crystal & system & functional & remark & relative contribution of the named vibration to the band [%] \\
\hline
amorphous Si3N4 with 4.3 NH2 and 4.3 NH per nm² & band of the wag of NH2 bonded to Si (the higher in wavenumber of 2 such; one mode per cell) at the reacting site after the step N-H* + SiMe3(NMe2) → N-SiMe3* + HNMe2, 1.2 nm² cell & r2SCAN+rVV10 & one small patch, and a learned potential made the glass; the product may have lower forms & 70 \\
α-cristobalite SiO2(101) with 4.9 single silanols per nm² & band of the bend of OH bonded to La and Si (the 2nd highest in wavenumber of 3 such; one mode per cell) at the reacting site before the step La-O-H* + Hf(NMe2)4 → La-O-Hf(NMe2)3* + HNMe2 (earlier: LaCp3 binds at O-H and loses Cp as CpH, then H2O replaces the grafted group's Cp with OH, releasing CpH (twice)), 1.6 nm² cell & r2SCAN+rVV10 & other bonds also changed, which the equation doesn't show & 58 \\
bare Mo(110) & band of the skeletal bend at CH bonded to two C and three Mo (the 2nd highest in wavenumber of 5 such; 2 modes per cell) at the reacting site after the step Pt(MeCp)Me3 → Pt(MeCp)Me2* + Me*, 1.1 nm² cell & r2SCAN+rVV10 & other bonds also changed, which the equation doesn't show; the product may have lower forms & 28 \\
bare Rh(111) & band of the bend of CH bonded to two C and Ru (mixed with the C-C stretch of CH bonded to two C and Ru; the highest in wavenumber of 6 such; 2 modes per cell) at the reacting site after the step RuCp2 → Ru(C5H5)* + C5H5*, 1.0 nm² cell & r2SCAN+rVV10 & the product may have lower forms & 60 \\
pristine Ru(0001) slab & band of the up-and-down vibration of H bonded to three Ru (mixed with the in-plane vibration of H bonded to three Ru; 3 modes per cell) at the reacting site after the step SiH3* → SiH2* + H* (earlier: SiH4 dissociates at its bond to H), 1.0 nm² cell & r2SCAN+rVV10 & other bonds also changed, which the equation doesn't show; the product may have lower forms & 76 \\
pristine Ir(111) slab & band of the bend of IrH bonded to 9 Ir (mixed with the rock of GeH3 bonded to Ir; the higher in wavenumber of 2 such; one mode per cell) at the reacting site after the step GeH4 → GeH3* + H*, 1.0 nm² cell & r2SCAN+rVV10 & the product may have lower forms & 51 \\
hydroxylated hexagonal La$_{2}$O$_{3}$(0001) surface with 10.0 OH/nm² & band of the bend of OH bonded to three La (mixed with the bend of OH bonded to Hf and two La; the 2nd highest in wavenumber of 3 such; 2 modes per cell) at the reacting site after the step O-H* + HfCl4 → O-HfCl3* + HCl, 1.2 nm² cell & r2SCAN+rVV10 & one of several forms of this termination; the product may have lower forms & 69 \\
AlN(10-10) slab with a single H adsorbed on every top-layer N and a single OH on every top-layer Al & band of the rock of CH3 bonded to N (the highest in wavenumber of 3 such; 3 modes per cell) at the reacting site after the step O-H* + Hf(NMe2)4 → O-Hf(NMe2)3* + HNMe2, 0.9 nm² cell & r2SCAN+rVV10 & noisy force constants; the product may have lower forms & 70 \\
hydroxyl-terminated α-Al$_{2}$O$_{3}$(0001) (15.3 μ-OH/nm²) & band of the rock of CH3 bonded to C (mixed with the twist of CH2 bonded to C and Zn; the higher in wavenumber of 2 such; one mode per cell) at the reacting site after the step O-SiMe3* + ZnEt2 → O-ZnEt* + SiMe3Et (earlier: SiMe3(NMe2) binds at O-H and loses NMe2 as HNMe2), 1.4 nm² cell & r2SCAN+rVV10 & the product may have lower forms & 45 \\
a-InGaZnO$_{4}$ (6.9 OH/nm²) & band of the bend of OH bonded to Ga and In (the 3rd highest in wavenumber of 4 such; 2 modes per cell) at the reacting site before the step O-H* + O-AlCl2* → (O)2AlCl* + HCl (earlier: AlCl3 monomer binds at O-H and loses Cl as HCl), 1.2 nm² cell & r2SCAN+rVV10 & one small patch, and a learned potential made the glass; other bonds also changed, which the equation doesn't show & 75 \\
Ge(100)-(2×1) with the dangling bond of each dimer atom saturated by H & band of the rock of CH3 bonded to N (mixed with the rock of CH3 bonded to C; the lower in wavenumber of 2 such; 2 modes per cell) at the reacting site after the step Ge-H* + Hf(NEtMe)4 → Ge-NEtMe* + HfH(NEtMe)3, 1.3 nm² cell & r2SCAN+rVV10 & the product may have lower forms & 54 \\
zinc-blende ZnS(110), with one H2S for each top Zn, a third of them split into SH and H & band of the rock of SH2 bonded to Zn (mixed with the wag of SH2 bonded to Zn; the lower in wavenumber of 2 such; one mode per cell) at the reacting site after the step S-H* + HfCl4 → S-HfCl3* + HCl, 1.2 nm² cell & r2SCAN+rVV10 & the product may have lower forms & 75 \\
pristine Cu(111) slab & band of the bend of CH bonded to two C and Cu (mixed with the C-C stretch of CH bonded to two C and Cu; C-C stretch of CH bonded to two C; the highest in wavenumber of 8 such; 2 modes per cell) at the reacting site after the step RuCp2 → Ru(C5H5)* + C5H5*, 0.9 nm² cell & r2SCAN+rVV10 & the product may have lower forms & 46 \\
Si(001)-2×1 with all other surface sites capped by Cl & band of the Si-Si stretch of SiH bonded to two Cl and Si (mixed with the motion of the slab's own bonds; symmetric Si-Cl stretch of Cl bonded to Si; one mode per cell) at the reacting site after the step SiHCl3(g) → SiHCl2* + Cl* (at the two atoms of one dimer (bare Si and bare Si)), 2.4 nm² cell & r2SCAN+rVV10 & the product may have lower forms; less sure, as it couples to atoms that were held & 43 \\